Crystal  System  Functional  Remark  Fermi level above E$_{V}$ at which the stable charge state changes between +2 and +1, for a hydrostatic volume change of -1.5% [eV]  Fermi level above E$_{V}$ at which the stable charge state changes between +2 and +1, for a hydrostatic volume change of +1.5% [eV]  Fermi level above E$_{V}$ at which the stable charge state changes between +2 and +1, with -2% biaxial strain in the (001) plane [eV]  ε(+2/+1) − E$_{VBM}$ under [100] uniaxial stress at -1% strain [eV]  ε(+2/+1) − E$_{VBM}$ under [100] uniaxial stress at +1% strain [eV]
sapphire (aluminium oxide)  C$_{Al}$-Ge$_{Al}$, lowest-energy structure taken separately for each charge  HSE06  the supercell may bias an open shell's anisotropy; not checked against measurements  4.332  4.474  4.147  4.358  4.410